First-principles data

HSEsol gives a thin film exposing the (001) face of ScTiIr (slab thickness of about 8 Å, indexed in the ordered cell, Sc atoms nearest the surface replaced with Zr) an electron work function of 3.34 eV.
r²SCAN+SOC predicts that a TiRh₂Si(100) slab (I4/mmm) (thickness t = 7.8 Å) has an electron work function of 4.25 eV.
r²SCAN gives a WMoGe₄(010) slab (Cmmm) (thickness t = 8.2 Å) an electron work function of 4.50 eV.
HISS predicts that a MnNiF₆(112̄0) slab (R3̄) (thickness t = 9.9 Å) has a computed energy band gap of 0.79 eV.
r²SCAN predicts that Au replacing Pd (Au_{Pd}) in RuPdP (F4̄3m) (1 out of 8) has an energy of substitution of 1.41 eV.
GGA-PBEsol predicts that La substituting for Ba (5-fold site) in Ba2OFAt (C2/m) (1 in 12) (remark: doubtful: the k-mesh, or the interpolation on it, may be too coarse) has a total magnetic moment per cell of 0.926 μB.
HSE predicts that Hg₃Zn₂Se₅ (Cm) has a computed largest energy gap near the Fermi level of 0.621 eV and a computed gap between the highest occupied and lowest unoccupied levels of 0.621 eV.
vdW-DF-cx predicts that Ag substituting for Cu in CoCuF6 (C2/m) (1 in 4) (remark: doubtful: it includes the strain energy of another functional's geometry) has an energy of substitution of 1.71 eV.
r²SCAN+D4 predicts that an Ag₂GaS₃(010) slab (Cc) (thickness t = 12.0 Å) has a density of states within about 0.2 eV of the Fermi energy of 0.668 states/eV per atom.
HISS gives a B11 TiAg(101) slab (P4/nmm) (thickness t = 8.1 Å) an electron work function of 4.19 eV.
GGA-PBEsol predicts that a neutral vacant Ti site (Va_{Ti}) in TiPdZn₂ (F4̄3m) (vs. pure elements, 32 atoms/cell) has an energy of formation of 1.04 eV.
HSE12 predicts that β2-Na₂UF₆ has a computed gap between the highest occupied and lowest unoccupied levels of 4.400 eV and a maximum spin magnetic moment on a single atom of 1.964 μB.